Calculated properties

formula, functional, remark, harmonic free energy of adsorption at 10 Pa (200 °C) [eV], harmonic free energy of adsorption at 10 Pa (300 °C) [eV], harmonic free energy of adsorption at 10 Pa (400 °C) [eV]
N(CH3)3 adsorbed on Al/Cu-terminated η2-CuAl(001) (axes b < c < a), r2SCAN+rVV10//rev-vdW-DF2, the same calculation in rev-vdW-DF2 missed its lab check on binding energies, -0.07, 0.18, 0.43
cyclic adsorbate cyclo[CH2CH2CH2CH2CH2CH2CHCH] on an Ir(100) slab, rev-vdW-DF2, this method missed its lab check on binding energies, -0.68, -0.39, -0.11
cyclic adsorbate cyclo[C(CH2)CHCHCHCH] on a Rh(100) slab, r2SCAN+rVV10//rev-vdW-DF2, the same calculation in rev-vdW-DF2 missed its lab check on binding energies, -3.18, -2.89, -2.61
SiFI3 adsorbed on Si-terminated HfSi(210) (axes b < c < a), RPBE//rev-vdW-DF2, "the same calculation in rev-vdW-DF2 missed its lab check on binding energies; an adsorbate has partly split; some starts fell apart, so it may be short-lived", -0.07, 0.18, 0.43
cyclo[C(CH2)CHCHCHCH] adsorbate on Al-terminated D023-ZrAl3(110), r2SCAN+rVV10//rev-vdW-DF2, the same calculation in rev-vdW-DF2 missed its lab check on binding energies, -0.83, -0.56, -0.31